DFT results

r2SCAN+rVV10 gives monoclinic C$_{12}$H$_{14}$N$_{2}$O (P2$_{1}$) a Pugh's ratio B/G of 2.21, a longitudinal sound velocity of 3.89 km s⁻¹, a S-wave velocity V$_{S}$ of 2.06 km s⁻¹, a v$_{m}$ of 2.31 km s⁻¹, a characteristic Debye temperature Θ of 330 K and a theoretical minimum κ$_{L}$ of 1.0 W/(m K).
r2SCAN+rVV10 gives hexagonal YRbSe$_{2}$ (P6$_{3}$/mmc) a d$_{NN}$(Y–Se) of 2.88 angstrom and a d$_{NN}$(Rb–Se) of 3.40 angstrom.